Crystal	System	Method	Remark	Mean length of the stretching bonds [Å]
hydroxylated (101) face of α-cristobalite SiO₂ with 4.9 OH nm⁻² present as single silanols	band of the O-H stretch of OH bonded to Si (one mode per cell) at the reacting site after the step Ta-O-H* + HfCl4 → Ta-O-HfCl3* + HCl (earlier: TaCl5 binds at O-H and loses Cl as HCl, then H2O replaces the grafted group's Cl with OH, releasing HCl (four times)), 1.6 nm² supercell	rev-vdW-DF2	the product may have lower forms	0.974